1. rhombohedral LaAlO3, complex formed by interstitial H and Mg substituting for Al, in its lowest form at each charge: HSE06 hybrid DFT (remark: rough, as the host's stress is far from linear; it may have changed its form; not checked against measurements) transition level above the valence band top at +1% strain under uniaxial stress along [100] in the most favourable orientation (0/-2) 4.371 eV